| compound | space group | case | functional | result | measured |
|---|---|---|---|---|---|
| Al2CuSi2As5 | C2 | - | HSE06 hybrid DFT | calculated E_gap 1.36 eV | - |
| Pd3Tl2S2 | R-3m | (0001) surface | r2SCAN meta-GGA | work function φ 4.57 eV | - |
| Cs3SrBiZrTe3 | P-1 | - | r2SCAN meta-GGA | volume per atom 48.5 Å^3/atom | - |
| TlSbS2 | P2_1/c | - | r2SCAN meta-GGA | formation energy from the elements -0.39 eV/atom | - |
| GeCOF6 | P1 | - | rev-vdW-DF2 | density ρ 2.59 g cm⁻³; energy relative to competing phases 57 meV atom⁻¹ | - |
| Ti4Sr4N7 | P-42m | - | r2SCAN meta-GGA | calculated E_gap 0.00 eV | - |
| HgMgAs8 | C222_1 | - | HSE06 hybrid DFT | calculated E_gap 0.32 eV | - |
| GaKS2 | C2/c | (110) slab | r²SCAN+rVV10 | specific surface energy 0.51 J m-2 | - |
| KB3S5 | P1 | - | DD-r²SCANH | calculated E_gap 4.46 eV | - |
| Zn4SiO6 | I-42d | temperature: 300, bands: hse06, carriers: electrons, doping: 19 | phonons at Γ and the response to a field (r²SCAN) | static dielectric constant used in AMSET 7.3; effective polar-optical-phonon (POP) energy 59 meV | - |
| MgBr2 | P42/mnm | - | HSE06 hybrid DFT | calculated E_gap 4.41 eV | MgBr2 (P-3m1): band gap = 8.2 eV |
| Ta3KTe3 | P6_3/m | - | r²SCAN+rVV10 | formation energy from the elements -0.46 eV/atom | - |
| K2SnSi3O9·H2O | P21/c | - | r2SCAN meta-GGA | density ρ 3.05 g cm⁻³; energy relative to competing phases 8 meV atom⁻¹; E_coh 5.30 eV/atom | - |
| KTiO(NO3)3 | P21 | - | r²SCAN+rVV10 | bulk modulus B 17 GPa | - |
| anti-Th3P4-type Pr4As3 | - | - | isotropic Eliashberg theory in r²SCAN | r2SCAN superconducting transition temperature from isotropic Eliashberg theory 6.2 K | - |
| ZnCdMgAs2 | I4_1/acd | - | r²SCAN+rVV10 | bulk modulus B 60 GPa | - |
| W2TaSi5 | P4/mmm | (102) slab | r2SCAN meta-GGA | work function φ 4.84 eV | - |
| Mg4Cs9P4 | Cmmm | - | r2SCAN meta-GGA | formation energy from the elements -0.52 eV/atom | - |
| Sc2AsTe | R-3m | - | r2SCAN meta-GGA | bulk modulus B 79 GPa | - |
| AlIr2O6 | P42/mnm | - | r2SCAN meta-GGA | bulk modulus B 274 GPa | - |
| Sn3Zn4O10 | C2/m | - | DD-RSH-CAM with spin-orbit coupling | calculated E_gap 3.72 eV | - |
| FeB2 | Pmmn | - | r2SCAN meta-GGA | density ρ 5.64 g cm⁻³; energy relative to competing phases 64 meV atom⁻¹; N(EF) 0.18 per eV per atom | - |
| InSbS4 | P2/m | - | r²SCAN+rVV10 | frequency of the most intense Raman mode above 50 cm⁻¹ 313 cm-1; Raman efficiency of the most intense line above 50 cm⁻¹ 17350.6 10⁻⁹ per cm and steradian; Raman efficiency summed over all non-longitudinal modes above 50 cm⁻¹ 29426.8 10⁻⁹ per cm and steradian; fraction of the total integrated Raman intensity in the strongest peak 59 %; maximum zone-center phonon frequency without the nonanalytic correction 341 cm-1 | - |
| AlScCO | R-3m | temperature: 300, bands: hse06, carriers: holes, doping: 19 | strained cells' stresses (r²SCAN) | input longitudinal modulus for the AMSET calculation 358 GPa | - |